Computed values

crystal	space group	theory	B0 [GPa]
CuZnO2	P3m1	MACE-MPA-0 (machine-learned potential)	127
Ba2ZrHfO6	P4/mmm	PET-MAD-S 1.6 (machine-learned potential)	158
Cr3Te	Fm-3m	PET-OMat-S (machine-learned potential)	136
MnFeCo3Ni3	P4mm	MACE-MPA-0 (machine-learned potential)	167